ZnSc3N2 (space group P63/mmc, hexagonal) by r2SCAN meta-GGA -> interband ε2 (0.5 eV) 45, interband ε2 (0.75 eV) 28, interband ε2 (1 eV) 26, interband ε2 (1.25 eV) 12, interband ε2 (1.5 eV) 11, interband ε2 (2 eV) 7.0
Ca2NiPd3Ge4 (space group P-4m2, tetragonal) by r2SCAN meta-GGA -> interband ε2 (0.5 eV) 45, interband ε2 (0.75 eV) 60, interband ε2 (1 eV) 37, interband ε2 (1.25 eV) 26, interband ε2 (1.5 eV) 17, interband ε2 (2 eV) 9.6
Ti2WGa2 (space group P4/mbm, tetragonal) by r2SCAN meta-GGA -> interband ε2 (0.5 eV) 33, interband ε2 (0.75 eV) 32, interband ε2 (1 eV) 25, interband ε2 (1.25 eV) 23, interband ε2 (1.5 eV) 19, interband ε2 (2 eV) 17
Y2NiIrB2N2 (space group P-4m2, tetragonal) by r2SCAN meta-GGA -> interband ε2 (3 eV) 9.4, interband ε2 (5 eV) 5.5
CaLaAu10 (space group Pmmm, orthorhombic) by r2SCAN meta-GGA -> interband ε2 (0.5 eV) 81, interband ε2 (0.75 eV) 45, interband ε2 (1 eV) 25, interband ε2 (1.25 eV) 14, interband ε2 (1.5 eV) 12, interband ε2 (2 eV) 9.9
RuCu5Zn6 (space group Immm, orthorhombic) by r2SCAN meta-GGA -> interband ε2 (0.5 eV) 97, interband ε2 (0.75 eV) 73, interband ε2 (1 eV) 46, interband ε2 (1.25 eV) 34, interband ε2 (1.5 eV) 28, interband ε2 (2 eV) 16
ZrCl (space group R-3m, rhombohedral) by r2SCAN+rVV10 -> interband ε2 (3 eV) 9.2, interband ε2 (5 eV) 5.1
Rb2YbNb2O7 (space group I4/mmm, tetragonal) by r2SCAN meta-GGA -> interband ε2 (3 eV) 0.14, interband ε2 (5 eV) 3.8
BaSrAg3 (space group Cmcm, orthorhombic) by r2SCAN meta-GGA -> interband ε2 (3 eV) 4.1, interband ε2 (5 eV) 3.0
Y2RhPt3Ge4 (space group P-4m2) by r2SCAN meta-GGA -> interband ε2 (0.5 eV) 40, interband ε2 (0.75 eV) 26, interband ε2 (1 eV) 24, interband ε2 (1.25 eV) 21, interband ε2 (1.5 eV) 21, interband ε2 (2 eV) 16
Y2PdPt (space group Pmn21, orthorhombic) by r2SCAN meta-GGA -> interband ε2 (0.5 eV) 45, interband ε2 (0.75 eV) 47, interband ε2 (1 eV) 37, interband ε2 (1.25 eV) 25, interband ε2 (1.5 eV) 17, interband ε2 (2 eV) 14
BaPdZrS3 (space group P21/m, monoclinic) by r2SCAN meta-GGA -> interband ε2 (3 eV) 6.3, interband ε2 (5 eV) 6.7
YIrGa4Al (space group P4/mmm, tetragonal) by r2SCAN meta-GGA -> interband ε2 (3 eV) 14, interband ε2 (5 eV) 12
ScZr5N6 (space group C2/m, monoclinic) by r2SCAN meta-GGA -> interband ε2 (0.5 eV) 139, interband ε2 (0.75 eV) 25, interband ε2 (1 eV) 8.5, interband ε2 (1.25 eV) 3.9, interband ε2 (1.5 eV) 2.0, interband ε2 (2 eV) 0.78
Mg5Pd2ZnIn2 (space group P4/mbm, tetragonal) by r2SCAN meta-GGA -> interband ε2 (0.5 eV) 159, interband ε2 (0.75 eV) 99, interband ε2 (1 eV) 52, interband ε2 (1.25 eV) 32, interband ε2 (1.5 eV) 24, interband ε2 (2 eV) 13
SrMg2Zn2Ga2 (space group R-3m, rhombohedral) by r2SCAN meta-GGA -> interband ε2 (3 eV) 17, interband ε2 (5 eV) 4.7